compound & space group & system & method & result \\
\hline
monoclinic CoScZrO$_{5}$ & No. 14 & - & r2SCAN+U & density 5.27 g/cm³; energy above competing phases 58 meV/atom \\
triclinic Ag$_{4}$MnO$_{3}$S & No. 1 & - & r2SCAN+rVV10 & density 6.94 g/cm³; energy above competing phases 96 meV/atom; cohesive energy 3.95 eV/atom; states at Fermi level 0.13 per eV per atom \\
triclinic PtIn$_{2}$Se$_{5}$ & No. 2 & - & r2SCAN+rVV10 & density 6.91 g/cm³; energy above competing phases 83 meV/atom; cohesive energy 3.62 eV/atom \\
monoclinic MnCrTh$_{2}$S$_{6}$ & No. 14 & - & DFT-r2SCAN & density 6.06 g/cm³; energy above competing phases 16 meV/atom; cohesive energy 5.41 eV/atom \\
monoclinic WRuIr$_{2}$Pt & No. 12 & - & DFT-r2SCAN & density 19.81 g/cm³; energy above competing phases 26 meV/atom; states at Fermi level 0.65 per eV per atom \\
orthorhombic Mo$_{3}$Ag$_{2}$Si$_{5}$ & No. 59 & - & DFT-r2SCAN & density 7.39 g/cm³; energy above competing phases 67 meV/atom; cohesive energy 4.90 eV/atom; states at Fermi level 0.24 per eV per atom \\
Ni4P3 & P4/mmm & no spin & r2SCAN+rVV10 & density 5.68 g/cm³; cohesive energy 4.78 eV/atom; states at Fermi level 0.628 per eV per atom \\
tetragonal NiPd$_{2}$Cu & No. 123 & - & DFT-r2SCAN & density 10.63 g/cm³; energy above competing phases 43 meV/atom; cohesive energy 4.21 eV/atom; states at Fermi level 0.67 per eV per atom \\